formula & system & functional & remark & result \\
\hline
H-covered Si(001)-2×1 with rebonded SB steps & reaction AsH3(g) + H* → AsH2* + H2(g) (exchange with a surface group; the two bonds swap partners) at a surface Si atom that is rebonded to a step, lateral cell area of 4.73 nm² & ωB97M-V//r²SCAN+rVV10 & not checked against measurements; a lower path may exist & activation barrier relative to the adsorbed state 2.55 eV; transition-state energy relative to the separated reactants 2.22 eV; ΔE‡_rev (adsorbed products) 2.64 eV; max(E$_j$ − E$_i$) over all states i and later states j of the reaction path, including the desorbed state 2.55 eV \\
α-cristobalite SiO2(101) with 4.9 single silanols per nm² & reaction O-H* + Si(nPr)(OMe)3 → O-Si(OMe)3* + C3H8 (first ligand exchange), 1.63 nm² cell & RPBE//r²SCAN+rVV10 & r2SCAN+rVV10 missed its lab check on barriers; a higher saddle may lie on the way & activation barrier relative to the adsorbed state 2.06 eV; transition-state energy relative to the separated reactants 2.06 eV; ΔE‡_rev (adsorbed products) 2.89 eV \\